Simulation summary

At the optB88-vdW level, the (110) surface plane of VPd2Au2 (I4/mmm) (5.9 Å thick layer) shows a work function of 5.20 eV.

At the r2SCAN level, the (010) surface of Sc6Au5Ag (Cmmm) (7.2 Å film) shows a work function of 3.59 eV.

According to PBEsol+D4, the (110) surface of AmP (Fm-3m) (6.0 Å film) has a work function of 3.30 eV.

According to PBEsol, silicon substituting for phosphorus (Si_P) in a sheet of GeP (on 1 of 24 sublattice sites) (remark: doubtful: a missing or small moment may come from starting with too little spin, or none) has a work function of 5.39 eV.

According to PBEsol, the (100) surface plane of HfGeS (P4/nmm) (7.2 Å thick layer) has a work function of 4.60 eV.

At the r2SCAN level, the (0001) surface of Sr3IrN3 (P63/m) (5.2 Å film) shows a work function of 2.67 eV.

According to PBEsol, the (11-20) surface of Ba3Au (R-3m) (9.2 Å film) has a work function of 2.45 eV.

At the r2SCAN level, the (110) surface plane of WMo2Co2 (I4mm) (4.4 Å thick layer) (remark: doubtful) shows a work function of 4.87 eV.

According to LDA, antimony substituting for hafnium (Sb_Hf) in a sheet of HfTaS2Se2 (on 1 of 6 sublattice sites) (remark: doubtful) has a work function of 5.15 eV.

At the PBEsol level, the (001) surface plane of Rh2Ni (Pmmn) (15.5 Å thick layer) shows a work function of 4.86 eV.

At the r2SCAN level, the (311) surface of CrRh3 (Pm-3m) (4.5 Å film) (remark: doubtful) shows a work function of 4.88 eV.

At the PBEsol level, the (10-10) surface of Y3Rh2PdIn3 (P-62m) (19.4 Å film) shows a work function of 3.40 eV.

According to HSE12, a two-dimensional (2D) nanosheet of In2Sb2Se3Te3 (C2/m) (1 layer thick) has a work function of 5.66 eV.

At the HSE03 level, the (10-10) surface plane of La3Bi2Se (P-3m1) (15.7 Å thick layer) shows a work function of 3.03 eV.

At the PBEsol level, the (10-10) surface of Mg3La3Pd2In (P-62m) (19.6 Å film) shows a work function of 2.87 eV.

According to r2SCAN, a (100)-oriented film of MnCo4Ni4 (about 11 Å thick, orientation given in the ordered crystal's axes, with iron in place of the outermost nickel) has a work function of 4.03 eV.

At the PBEsol level, the (010) surface of CoCu2Al (C2/m) (8.1 Å film) shows a work function of 4.17 eV.

At the PBEsol level, the (100) surface plane of Pt2Pd2Ni5 (C2/m) (20.8 Å thick layer) shows a work function of 4.86 eV.

According to N12, the (110) surface plane of Ru5GeSi4 (P4/mmm) (4.1 Å thick layer) has a work function of 4.48 eV.

According to PBEsol, the (010) surface of Sr3NiAg (C2/m) (8.2 Å film) (remark: doubtful: the cells may differ in a second way, such as a distortion that only some of them made, so their differences needn't come from the stated change) has a work function of 2.43 eV.

At the PBEsol level, the (010) surface plane of Y2CoSi2 (C2/m) (6.1 Å thick layer) shows a work function of 3.73 eV.

At the r2SCAN level, the (110) surface plane of Ti2Mo2Ru (I4/mmm) (4.4 Å thick layer) shows a work function of 4.41 eV.

According to HSE06, the (10-11) surface of Sc2Hf3N4 (P-3m1) (10.8 Å film) has a work function of 3.41 eV.

At the PBEsol level, the (11-20) surface of HfZr2MoC4 (R3m) (8.1 Å film) shows a work function of 3.61 eV.

According to HSE06, the (001) surface of Ag4Cu (Cmcm) (6.0 Å film) has a work function of 4.13 eV.

According to rVV10, the (11-20) surface plane of InSn (P-6m2) (14.6 Å thick layer) (remark: doubtful: the cells may differ in a second way, such as a distortion that only some of them made, so their differences needn't come from the stated change) has a work function of 4.21 eV.

At the r2SCAN level, the (110) surface plane of VSnS4 (Imma) (4.9 Å thick layer) shows a work function of 5.51 eV.

At the r²SCAN+SOC level, the (100) surface of YRh2B2C (I4/mmm) (7.5 Å film) shows a work function of 4.34 eV.

At the r²SCAN+rVV10 level, the (10-10) surface plane of Sc2Ni3Zn (P63/mmc) (4.3 Å thick layer) shows a work function of 3.58 eV.

At the PBEsol level, the (001) surface of RuAsSe (P21/c) (8.5 Å film) (remark: doubtful: a missing or small moment may come from starting with too little spin, or none) shows a work function of 4.88 eV.

At the PBEsol level, a (110)-oriented film of TiRu2Si (roughly 15 angstroms thick) shows a work function of 4.44 eV.

According to r2SCAN, the (100) surface of Ti4VIr3 (I4/mmm) (6.5 Å film) has a work function of 4.43 eV.